First-principles data

Calculations on a neutral Ca-on-Si antisite (site 2 of 3) in Ca2RuPt3Si4 (P-4m2) (40-atom cell, from the pure elements) with PET-MAD-S 1.6 (machine-learned potential) yield an E_f of 0.57 eV.
With vdW-DF3-opt2, we obtain for a neutral F interstitial defect in TaW4S9Te (R3m, rhombohedral) (relative to the pure elements, supercell of 45 atoms) (remark: doubtful: it includes the strain energy of another functional's geometry) an E_f of -1.00 eV.
With r²SCAN+D4, we obtain for a neutral Br vacancy defect in Cd3AsCl2Br (Pm, monoclinic) (relative to the pure elements, supercell of 28 atoms) (remark: doubtful: it includes the strain energy of another functional's geometry) an E_f of 3.78 eV.
Calculations on a neutral As vacancy defect in Al6P4AsSb (Pm, monoclinic) (relative to the pure elements, supercell of 48 atoms) with PBEsol yield an E_f of 3.73 eV.
Calculations on a neutral Te vacancy defect (site 5 of 7) in W2Mo2STe7 (P3m1, trigonal) (relative to the pure elements, supercell of 36 atoms) with r²SCAN+rVV10 (remark: doubtful: a reported test of magnetic order or of stability may not show what is said of it) yield an E_f of 2.01 eV.
With LAK, we obtain for a neutral Nb-on-Fe antisite in Nb4FeP (niobium iron phosphide) (P4/mcc, tetragonal) (relative to the pure elements, supercell of 24 atoms) (remark: doubtful: it includes the strain energy of another functional's geometry) an E_f of 2.09 eV.
Calculations on a neutral native In interstitial in MgAu6In intermetallic (P-6m2, hexagonal) (relative to the pure elements, supercell of 24 atoms) with PBEsol (remark: doubtful) yield an E_f of 2.27 eV.
Calculations on a neutral Ti-on-Au antisite in Ti6PtAu intermetallic (Pm-3, cubic) (relative to the pure elements, supercell of 32 atoms) with AM05 (remark: doubtful: it includes the strain energy of another functional's geometry) yield an E_f of 2.11 eV.